Calculated properties

At the r²SCAN level, La2 P3 [R-3m] shows a La-site V_zz of -2.58 ×10²¹ V/m², a quadrupole asymmetry parameter for lanthanum of 0.00, a modulus of the lanthanum nuclear quadrupole coupling e²Qq/h of 12.8 MHz and a position of the highest-frequency peak in the lanthanum NQR spectrum of 2.75 MHz.
According to r²SCAN, Am1 Na5 P4 Ta1 [Cc] has a Ta-site V_zz of -8.88 ×10²¹ V/m², a quadrupole asymmetry parameter for tantalum of 0.29, a modulus of the tantalum nuclear quadrupole coupling e²Qq/h of 680 MHz and a position of the highest-frequency peak in the tantalum NQR spectrum of 145 MHz.
At the r²SCAN level, Ba1 Ce1 F8 Tl2 [Pmmm] shows a Tl-site V_zz of 9.32 ×10²¹ V/m², a quadrupole asymmetry parameter for thallium of 0.33, a Ba-site V_zz of 6.45 ×10²¹ V/m², a quadrupole asymmetry parameter for barium of 0.60, a modulus of the barium nuclear quadrupole coupling e²Qq/h of 36.8 MHz and a position of the highest-frequency peak in the barium NQR spectrum of 19.5 MHz.
At the r²SCAN level, AcMgH5 [Cmcm] shows an Ac-site V_zz of -15.8 ×10²¹ V/m², a quadrupole asymmetry parameter for actinium of 0.52, a Mg-site V_zz of 0.91 ×10²¹ V/m², a quadrupole asymmetry parameter for magnesium of 0.89, a modulus of the magnesium nuclear quadrupole coupling e²Qq/h of 4.36 MHz and a position of the highest-frequency peak in the magnesium NQR spectrum of 1.18 MHz.
According to r²SCAN, B1 F5 Li2 [I4_1/amd] has a Li-site V_zz of -0.28 ×10²¹ V/m², a quadrupole asymmetry parameter for lithium of 0.44, a modulus of the lithium nuclear quadrupole coupling e²Qq/h of 0.269 MHz, a position of the highest-frequency peak in the lithium NQR spectrum of 0.139 MHz, a B-site V_zz of 0.082 ×10²¹ V/m² and a quadrupole asymmetry parameter for boron of 0.00.
According to r²SCAN+rVV10, C7H5NdO7S [P-1] has a S-site V_zz of -3.80 ×10²¹ V/m², a quadrupole asymmetry parameter for sulfur of 0.59, a modulus of the sulfur nuclear quadrupole coupling e²Qq/h of 6.38 MHz and a position of the highest-frequency peak in the sulfur NQR spectrum of 3.37 MHz.
According to r²SCAN, CaY2Zn2 [Cmcm] has a Ca-site V_zz of 1.28 ×10²¹ V/m², a quadrupole asymmetry parameter for calcium of 0.23, a modulus of the calcium nuclear quadrupole coupling e²Qq/h of 1.26 MHz and a position of the highest-frequency peak in the calcium NQR spectrum of 0.268 MHz.
At the r²SCAN level, Co1 Ni1 Rh1 Ti1 [Pmmm] shows a Ti-site V_zz of 0.64 ×10²¹ V/m², a quadrupole asymmetry parameter for titanium of 0.58, a modulus of the titanium nuclear quadrupole coupling e²Qq/h of 3.83 MHz, a position of the highest-frequency peak in the titanium NQR spectrum of 0.791 MHz, a Co-site V_zz of 2.37 ×10²¹ V/m² and a quadrupole asymmetry parameter for cobalt of 0.21.
At the r²SCAN+U level, F6 Mg1 Ni1 Rb2 [P4/mmm] shows a Rb-site V_zz of -0.083 ×10²¹ V/m², a quadrupole asymmetry parameter for rubidium of 0.55, a modulus of the rubidium nuclear quadrupole coupling e²Qq/h of 0.267 MHz, a position of the highest-frequency peak in the rubidium NQR spectrum of 0.140 MHz, a Mg-site V_zz of 0.026 ×10²¹ V/m² and a quadrupole asymmetry parameter for magnesium of 0.00.
At the r²SCAN+rVV10 level, In1 Sc1 Se3 [Cmc2_1] shows a Sc-site V_zz of 0.50 ×10²¹ V/m², a quadrupole asymmetry parameter for scandium of 0.67, a modulus of the scandium nuclear quadrupole coupling e²Qq/h of 2.66 MHz, a position of the highest-frequency peak in the scandium NQR spectrum of 0.544 MHz, an In-site V_zz of 14.1 ×10²¹ V/m² and a quadrupole asymmetry parameter for indium of 0.22.
At the r²SCAN+U level, NaFe2Mo3O12 [P-1] shows a Na-site V_zz of 1.72 ×10²¹ V/m², a quadrupole asymmetry parameter for sodium of 0.57, a modulus of the sodium nuclear quadrupole coupling e²Qq/h of 4.32 MHz and a position of the highest-frequency peak in the sodium NQR spectrum of 2.28 MHz.
According to r²SCAN+rVV10, Mo1 Se2 Te4 W2 [P3m1] has a Mo-site V_zz of -8.88 ×10²¹ V/m², a quadrupole asymmetry parameter for molybdenum of 0.00, a modulus of the molybdenum nuclear quadrupole coupling e²Qq/h of 4.73 MHz and a position of the highest-frequency peak in the molybdenum NQR spectrum of 1.42 MHz.
According to r²SCAN+rVV10, Ca3 O1 Te2 [C2/c] has an O-site V_zz of -0.47 ×10²¹ V/m², a quadrupole asymmetry parameter for oxygen of 0.62, a modulus of the oxygen nuclear quadrupole coupling e²Qq/h of 0.288 MHz and a position of the highest-frequency peak in the oxygen NQR spectrum of 0.081 MHz.
At the r²SCAN level, Pr3NbO4Cl6 [P63/m] shows a Nb-site V_zz of -3.79 ×10²¹ V/m², a quadrupole asymmetry parameter for niobium of 0.00, a modulus of the niobium nuclear quadrupole coupling e²Qq/h of 29.3 MHz and a position of the highest-frequency peak in the niobium NQR spectrum of 4.89 MHz.
At the r²SCAN+rVV10 level, ZrV2Te6 [C2/m] shows a Zr-site V_zz of -5.71 ×10²¹ V/m², a quadrupole asymmetry parameter for zirconium of 0.65, a modulus of the zirconium nuclear quadrupole coupling e²Qq/h of 24.3 MHz, a position of the highest-frequency peak in the zirconium NQR spectrum of 6.81 MHz, a V-site V_zz of 4.36 ×10²¹ V/m² and a quadrupole asymmetry parameter for vanadium of 0.85.
At the r²SCAN level, N3 S3 Sc4 Zr2 [C2/c] shows a Zr-site V_zz of 1.04 ×10²¹ V/m², a quadrupole asymmetry parameter for zirconium of 0.08, a modulus of the zirconium nuclear quadrupole coupling e²Qq/h of 4.43 MHz and a position of the highest-frequency peak in the zirconium NQR spectrum of 1.33 MHz.